Crystal; Symmetry; System; Theory; Remark; Result; experiment
InGa3Al2N6 (indium gallium aluminum nitride); P-4m2, No. 115; Cd replacing In (Cd_In), 1/4 substitution; DFT-PBEsol; -; "a-axis lattice constant 3.193 angstrom; cell parameter along the c axis 13.75 angstrom; average nearest-neighbor distance at the 4-coordinate dopant site 2.190 angstrom; relative change in mean atomic volume 0.088 %"; -
WSTe; -; sheet; DFT-PBE; -; "a-axis lattice constant 3.367 angstrom; thickness excluding van der Waals radii 3.393 angstrom"; -
Sb2Se2Te; R3m, No. 160; two-dimensional structure, layer count 2; DFT-HSE06; doubtful; VBM depth below vacuum 5.64 eV; -
ordered Sn0.25Si0.75; P3m1, No. 156; Bi replacing Sn (Bi_Sn), 1/9 substitution; DFT-r2SCAN; -; calculated gap between the highest occupied and lowest unoccupied levels 0.000 eV; -
chalcopyrite CuGaTe2; -; -; PET-OMAD-S (machine-learned potential); -; average volume per atom 26.9 A^3/atom; -
2H-MoSe2; -; neutral Mo vacancy (V_Mo), molybdenum-rich, 24 atoms/cell; SevenNet-l3i5+D3(BJ) (machine-learned potential); -; E_f 3.61 eV; -
fluorite-type CoSi2; Fm-3m; (111) surface, 15.3 Å film; DFT (LDA); -; density of states within about 0.2 eV of the Fermi energy 0.468 states/eV per atom; -
ordered Si0.5Ge1.5N2O; P1, No. 1; -; DFT-PBEsol; -; m_e* 0.38 m_0; -
Ga2SSe; -; sheet; PBEsol+D3; doubtful; CBM depth below vacuum 4.21 eV; -
ordered Si0.5Ge0.5; P3m1, No. 156; S replacing Ge (S_Ge) (site 1 of 3), 1/12 substitution; DFT-PBE; doubtful: it includes the strain energy of another functional's geometry; energy of substitution 1.12 eV; -
Sr2CaHg3 intermetallic; P-3m1, No. 164; -; DFT-PBEsol; -; "out-of-plane (c-axis) ρλ product 13.99 10⁻¹⁶ Ω m²; enthalpy of mixing ΔH_mix from the Pm-3m end members SrHg and CaHg 12.25 meV/atom"; -
Ga3PAs2; P63mc; (10-10) surface, 6.8 Å film; r2SCAN+D3(BJ); -; VBM depth below vacuum 5.24 eV; -
WMoS3Se; Cm; sheet, 1 layer; r2SCAN+D3(BJ); -; energy of cleavage 0.46 J/m²; -
InGa2N3 (indium gallium nitride); P6_3mc, No. 186; Ti replacing In (Ti_In), 1/6 substitution; DFT-PBE; doubtful: it includes the strain energy of another functional's geometry; energy of substitution -2.99 eV; -
WC-type NbN (11-20); -; thickness t = 7.3 Å; PBE+SOC; -; work function Φ 3.68 eV; NbN (phase not stated): work function 3.92 eV
ordered In0.5Ga0.5Bi (001); P4_2/nmc, No. 137; thickness t = 19.7 Å; DFT-PBE; -; work function Φ 4.40 eV; -
PtZnGa8 intermetallic; -; thin film exposing the (010) face, approximately 12 Å thick, indexed in the ordered unit cell, with Al on the outermost Ga sites; DFT-PBE; -; "mean distance to the closest neighbouring atom 2.536 angstrom; thickness excluding van der Waals radii 8.561 angstrom; distance from a substituted site to the nearest host atom in the film 2.504 angstrom"; -
MgZn2Te3 (magnesium zinc telluride); P3m1, No. 156; -; PBE0@PBE; -; "calculated widest band gap in the vicinity of the Fermi level 2.964 eV; calculated gap between the highest occupied and lowest unoccupied levels 2.964 eV"; -
ordered Ga0.25Al0.75As; P2/m, No. 10; neutral Al antisite on the As site (Al_As) (next to 5 Al and 1 Ga), cell size N_atoms = 32; DFT-PBE; -; density of states within about 0.4 eV of the Fermi energy 0.324 states/eV per atom; -
Mn2IrCoGe2; P-6m2; Ru substituting for Ir, 1 in 6; DFT-PBEsol; -; "a-axis lattice constant 4.152 angstrom; cell parameter along the c axis 5.157 angstrom; average nearest-neighbor distance at the 11-coordinate dopant site 2.604 angstrom; relative change in mean atomic volume -0.483 %"; -
Fe3Co intermetallic; P4/mmm, No. 123; Pd replacing Co (Pd_Co), 25% Pd doping; DFT-PBEsol; -; "density of states within about 0.4 eV of the Fermi energy 0.716 states/eV per atom; spin polarisation of the electronic states near the Fermi level -26.87 %; cell spin magnetic moment 36.88 Bohr magnetons; largest atomic spin magnetic moment 2.721 Bohr magnetons"; -
SnSSe (110); Imma, No. 74; thickness t = 8.0 Å; DFT-r2SCAN; -; VBM depth below vacuum 6.05 eV; -
TlSe-type TlInSe2 (101); -; thickness t = 5.2 Å; HSE06@PBE; -; VBM depth below vacuum 5.13 eV; -
HfSiO4; F-43m, No. 216; -; HSE03; -; "calculated widest band gap in the vicinity of the Fermi level 6.068 eV; calculated gap between the highest occupied and lowest unoccupied levels 6.068 eV"; HfSiO4 (amorphous): band gap 6.0 eV
ordered In0.5Ga0.5Sb (010); Cm, No. 8; thickness t = 11.3 Å; DFT-PBEsol; -; γ_surf 0.38 J/m²; -
AuFeTe2 (gold iron telluride); P-3m1, No. 164; (10-10) facet, thickness t = 7.2 Å; DFT-PBEsol; doubtful; density of states within about 0.2 eV of the Fermi energy 1.031 states/eV per atom; -
BaNCSCl (010); P2_1/m, No. 11; thickness t = 6.9 Å; DFT-PBEsol; -; VBM depth below vacuum 5.42 eV; -
Rb2PbCl6; Fm-3m; Ga substituting for Pb, 1 in 4; DFT-r2SCAN; -; cell spin magnetic moment 0.998 Bohr magnetons; -
Sr2TiSnO6 (strontium titanium tin oxide); Fm-3m, No. 225; -; SevenNet-l3i5 (machine-learned potential); -; average volume per atom 13.1 A^3/atom; -
tetragonal WO3 (100); P4/ncc, No. 130; thickness t = 7.9 Å; vdW-DF-cx; doubtful: it includes the strain energy of another functional's geometry; γ_surf 1.11 J/m²; -
NbCo6Ge6; P6/mmm; (10-11) surface, 7.5 Å film; DFT-r2SCAN; -; work function Φ 4.91 eV; -
ordered Sn0.75Ge0.25O2; Pmmm, No. 47; neutral O vacancy (V_O) (site 1 of 4), cell size N_atoms = 24; DFT-PBEsol; -; "average outward displacement of the defect's nearest neighbors -0.048 angstrom; largest host-atom relaxation distance 0.142 angstrom"; -